Computed values

Task: estimate the r²SCAN result for the (010) Fe6 Ni5 Pd1 surface in Cmmm, orthorhombic (5.3-Å-thick slab).
Answer: density of states within about 0.2 eV of the Fermi level 0.887 states/eV per atom, spin polarisation near the Fermi level -62.76 % and largest spin moment on one atom 3.285 μB

Task: estimate the r²SCAN result for a neutral Sr vacancy in BaSr2InO in P4/mmm (30-atom cell).
Answer: density of states within about 0.4 eV of the Fermi level 0.669 states/eV per atom

Q: What does DFT-LDA give for a neutral native As interstitial in As5 Ca8 P1 in I-4, tetragonal (28 atoms per supercell, pure elements as reference) (remark: doubtful: it includes the strain energy of another functional's geometry)?
A: The formation energy is -0.15 eV.

Task: estimate the HSE06+D3(BJ) result for a sheet of Nb1 Pt1 S2 Se2 in Pm, monoclinic (1-layer).
Answer: computed band gap 0.00 eV

Task: estimate the HSE result for a neutral C vacancy (site 3 of 3) in Ti8C4O3 in C2/m (30-atom cell, from the pure elements) (remark: doubtful: it includes the strain energy of another functional's geometry).
Answer: formation energy 1.78 eV

Q: What does PET-MAD-S 1.6 (machine-learned potential) give for the (101) surface of VWSi4 in P4/mmm (8.8 Å film)?
A: The surface energy is 2.44 J/m².

Q: What does r²SCAN give for P2 Sb2 Ti3 Zr1 in P3m1, trigonal?
A: The lattice constant a is 3.696 Å and the lattice constant c is 12.74 Å.

Task: estimate the HSE result for the (101) surface of Sc3Ru2Al in P4/mmm (9.2 Å film) (remark: doubtful: it includes the strain energy of another functional's geometry).
Answer: surface energy 2.11 J/m²

Q: What does GGA-PBEsol give for the (010) Pb2 Se1 Te1 surface in Pmn2_1, orthorhombic (12.6-Å-thick slab)?
A: The electron affinity is 3.95 eV.

Q: What does r²SCAN give for Nb3 O6 Zr1 in R-3, rhombohedral?
A: The lattice constant a is 8.179 Å and the lattice constant c is 14.56 Å.

Task: estimate the SG4 result for Hf1 N6 Ti3 Zr2 in P2/m, monoclinic.
Answer: density of states within about 0.4 eV of the Fermi level 0.427 states/eV per atom

Task: estimate the HISS result for the (11-20) surface of MgTiN2 in R-3m (7.5 Å film).
Answer: ionization potential 4.95 eV

Task: estimate the GGA-PBEsol result for the (010) Hg2 Te3 Zn1 surface in Cc, monoclinic (13.5-Å-thick slab).
Answer: ionization potential 4.91 eV

Task: estimate the B3PW91 result for a Bi-on-Ti substitution in LiNbO3-type MgTiO3 (site fraction 1/8).
Answer: computed gap between filled and empty levels 1.351 eV, net spin moment of the cell 1 μB and largest spin moment on one atom 0.187 μB

Q: What does mTASK give for a Ge-on-N substitution (6-fold site) in Ba1 Hf1 N2 in P4/nmm, tetragonal (site fraction 1/16)?
A: The net spin moment of the cell is 1 μB and the largest spin moment on one atom is 0.346 μB.

Task: estimate the PET-OMat-S (machine-learned potential) result for BaCoSeSO8 in Cm.
Answer: transverse speed of sound in a polycrystal 2.264 km/s and elastic Debye temperature 303.6 K

Task: estimate the GGA-PBEsol result for a Be-on-Pt substitution in Cr3Si-type Ti3Pt (site fraction 1/8).
Answer: density of states within about 0.4 eV of the Fermi level 1.204 states/eV per atom

Task: estimate the WC result for the (001) Ga1 Pt2 Si1 surface in P2_1/m, monoclinic (18.7-Å-thick slab) (remark: doubtful: it includes the strain energy of another functional's geometry).
Answer: surface energy 1.57 J/m²

Q: What does r²SCAN give for As4 Ga3 In3 P2 in C222, orthorhombic?
A: The volume is 24.6 Å³ per atom.

Q: What does MACE-MPA-0 (machine-learned potential) give for a Hg-on-Ga substitution in Ga2 In3 Te5 in C2/m, monoclinic (site fraction 1/6)?
A: The substitution energy is 0.33 eV.

Q: What does GGA-PBEsol give for a neutral Pt vacancy (5-fold site) in Ca2Pt3PdSi4 in C222 (30-atom cell)?
A: The density of states within about 0.4 eV of the Fermi level is 0.438 states/eV per atom.

Task: estimate the r²SCAN result for Cd3 Cs2 Mg1 Na2 Sb4 in Cm, monoclinic.
Answer: volume 33.0 Å³ per atom

Task: estimate the r²SCAN result for the (0001) Au1 Ca4 Pd2 surface in R-3m, rhombohedral (8.1-Å-thick slab).
Answer: work function 2.58 eV

Task: estimate the OFR2 result for a neutral Ti vacancy in CaLaTi2O6 in R32 (40-atom cell, from the pure elements) (remark: doubtful: it includes the strain energy of another functional's geometry).
Answer: formation energy 3.69 eV